trigonal NiTiTe2 (space group #164) was studied in DFT-r2SCAN, where its energy of formation equals -0.49 eV per atom. Within DFT-r2SCAN, hexagonal YWB4 (space group #191) is found to have an energy of formation of -0.48 eV per atom. orthorhombic CuTa3O8 (space group #72) was studied in DFT-r2SCAN, where its energy of formation equals -2.74 eV per atom. Within DFT-r2SCAN, rhombohedral Mg5Re2H12 (space group #166) is found to have an energy of formation of -0.28 eV per atom. hexagonal CdCN2 (space group #194) was studied in r2SCAN+D4, where its energy of formation equals -0.04 eV per atom. Within r2SCANh, triclinic K2CdSnTeSeS2 (space group #1) is found to have an energy of formation of -0.97 eV per atom. orthorhombic Mg2NbO2F3 (space group #31) was studied in DFT-r2SCAN, where its energy of formation equals -3.31 eV per atom. monoclinic ScHfAu4 (space group #12) was studied in DFT-PBEsol, where its energy of formation equals -0.76 eV per atom.